First-principles data

Calculations on interstitial oxygen in the asymmetric Σ17 (1 -5 5)/(-7 -1 1) boundary with 61.9° misorientation in fluorite-structured CoSi2 (site no. 2 of 77 in order of increasing energy from a machine-learning potential, 0.99 solutes per nm²) with DFT-PBEsol (remark: not checked against measurements; may depend on the cell's size) yield a solute segregation energy with respect to its preferred site in bulk CoSi2 (negative = favourable) of -1.17 eV.